First-principles data

formula & case & functional & remark & result \\
\hline
TiO$_{2}$ in the rutile structure with Mg on 1 of the Ti sites and 1 O site left vacant in 8 formula units & lowest-energy configuration found, (110) film epitaxially strained to SnO$_{2}$, space group P1, axes of the ideal rutile cell with a ≤ b & PBEsol on r²SCAN+rVV10 geometries & not checked against measurements; for one orientation of the dopants & mean Z*$_{aa}$(Mg) 2.31 e; average Born effective charge of Mg along the b axis 2.39 e; mean magnesium Born dynamical charge along c 2.47 e; mean Z*$_{aa}$(Ti) 5.16 e; average Born effective charge of Ti along the b axis 5.17 e; mean titanium Born dynamical charge along c 5.43 e \\
a (111) superlattice of rock-salt MgO and CaO & 1 and 1 cation planes in turn, stress-free, space group R-3m, pseudocubic axes a ≤ b ≤ c & PBEsol on r²SCAN+rVV10 geometries & not checked against measurements & mean Z*$_{aa}$(Mg) 2.09 e; average Born effective charge of Mg along the b axis 2.09 e; mean magnesium Born dynamical charge along c 2.09 e; mean Z*$_{aa}$(Ca) 2.31 e; average Born effective charge of Ca along the b axis 2.31 e; mean calcium Born dynamical charge along c 2.31 e \\
periodic (110) heterostructure of alternating B1-phase MgO and BeO layers & 5 and 1 cation planes in turn, stress-free, space group Pm, pseudocubic axes a ≤ b & PBEsol on r²SCAN+rVV10 geometries & not checked against measurements & mean Z*$_{aa}$(Mg) 1.97 e; average Born effective charge of Mg along the b axis 1.97 e; mean magnesium Born dynamical charge along c 1.98 e; mean Z*$_{aa}$(Be) 1.84 e; average Born effective charge of Be along the b axis 1.84 e; mean beryllium Born dynamical charge along c 1.73 e \\
a (111) superlattice of rock-salt MgO and BeO & 5 and 1 cation planes in turn, stress-free, space group C2/m, pseudocubic axes a ≤ b ≤ c & PBEsol on r²SCAN+rVV10 geometries & not checked against measurements & mean Z*$_{aa}$(Mg) 1.96 e; average Born effective charge of Mg along the b axis 1.96 e; mean magnesium Born dynamical charge along c 1.97 e; mean Z*$_{aa}$(Be) 1.91 e; average Born effective charge of Be along the b axis 1.91 e; mean beryllium Born dynamical charge along c 1.63 e \\
periodic (111) heterostructure of alternating B1-phase MgO and BeO layers & 4/2 periodicity in cation planes, stress-free cell, space group P1, pseudocubic frame with a ≤ b ≤ c & PBEsol on r²SCAN+rVV10 geometries & not checked against measurements; the rock-salt cell is partly reconstructed; functionals give different space groups & mean Z*$_{aa}$(Mg) 1.98 e; average Born effective charge of Mg along the b axis 1.97 e; mean magnesium Born dynamical charge along c 2.00 e; mean Z*$_{aa}$(Be) 1.76 e; average Born effective charge of Be along the b axis 1.76 e; mean beryllium Born dynamical charge along c 1.82 e \\
Be-doped rock-salt MgO (2 Be replacing Mg in 16 formula units) & lowest arrangement found, stress-free, space group Cc, pseudocubic axes a ≤ b ≤ c & PBEsol on r²SCAN+rVV10 geometries & not checked against measurements & mean Z*$_{aa}$(Mg) 1.96 e; average Born effective charge of Mg along the b axis 1.96 e; mean magnesium Born dynamical charge along c 1.97 e; mean Z*$_{aa}$(Be) 2.01 e; average Born effective charge of Be along the b axis 1.99 e; mean beryllium Born dynamical charge along c 1.82 e \\
periodic (111) heterostructure of alternating B1-phase MgO and BeO layers & period of 3 + 1 cation planes, relaxed to zero stress, C2/m, pseudocubic frame with a ≤ b ≤ c & PBEsol on r²SCAN+rVV10 geometries & not checked against measurements; the rock-salt cell is probably only metastable & mean Z*$_{aa}$(Mg) 1.97 e; average Born effective charge of Mg along the b axis 1.99 e; mean magnesium Born dynamical charge along c 1.99 e; mean Z*$_{aa}$(Be) 1.68 e; average Born effective charge of Be along the b axis 1.82 e; mean beryllium Born dynamical charge along c 1.82 e \\